Computed values

DFT (r2SCAN) predicts that the (101) surface of tetragonal Rb$_2$NiBr$_4$Cl$_2$ (I4/mmm) (17.3 Å thick film) has an IP of 6.1 eV. DFT (PBEsol) gives the (100) surface of orthorhombic BaSrSi (Pnma) (8.4 Å thick film) an IP of 1.9 eV. DFT (r2SCAN) predicts that the (010) surface of monoclinic Cs$_2$NaVO$_4$ (P2$_1$/m) (6.1 Å thick film) has an IP of 4.8 eV. Experiment gives CuInS2 (I-42d) an ionisation energy of 5.05 eV. HISS gives the (010) surface of CuInS2 (Pna21) (11.6 Å film) an IP of 6.3 eV. DFT (r2SCAN) gives the (11$\bar{2}$0) surface of rhombohedral Ba$_2$AuP (R3m) (6.8 Å thick film) an IP of 3.0 eV. hybrid DFT (HSE06) gives the (11$\bar{2}$0) surface of rhombohedral CdHg$_2$Zn$_2$S$_5$ (R3m) (8.0 Å thick film) an IP of 6.4 eV. DFT (PBEsol) predicts that the (10$\bar{1}$0) surface of trigonal MgCd$_2$S$_3$ (P$\bar{3}$m1) (6.5 Å thick film) has an IP of 4.9 eV. HSE06+D3 predicts that a sheet of In3SeF7 (P3m1) (1 layer) (remark: doubtful) has an IP of 8.4 eV. TASK gives a (11-20) film of BeZnS2 (about 7 Å thick ({110} on the underlying cubic axes), with O for the outermost S) an IP of 6.1 eV. DFT (PBEsol) gives the (010) surface of monoclinic In$_2$Ga$_3$P$_2$Sb$_3$ (Cm) (4.2 Å thick film) an IP of 5.0 eV. hybrid DFT (HSE06) gives the (010) surface of orthorhombic Hg$_3$Zn$_2$Te$_5$ (Imm2) (11.2 Å thick film) an IP of 5.4 eV. r²SCAN+D3(BJ) gives a two-dimensional structure of monoclinic Sc$_2$BiSbTe$_6$ (Pm) (1L) (remark: doubtful) an IP of 4.8 eV. PBEsol+D3(BJ) predicts that the (11$\bar{2}$0) surface of trigonal GaBAs$_2$ (P3m1) (11.0 Å thick film) has an IP of 4.5 eV. DFT-LDA gives the (110) surface of antifluorite Mg$_2$Ge (11.2 Å thick film) an IP of 4.1 eV. DFT-LDA gives the (110) surface of tetragonal Al$_2$CO (I$\bar{4}$2d) (4.7 Å thick film) an IP of 5.0 eV. optB88-vdW gives the (100) surface of tetragonal CsTl$_2$NbTe$_4$ (I$\bar{4}$2m) (20.5 Å thick film) an IP of 5.2 eV.